DFT results

Crystal; Symmetry; Method; Direction-averaged hole mass m_h (harmonic mean) [m0]
N₂O₈Zn₃; P2₁/c; SCAN; 1.764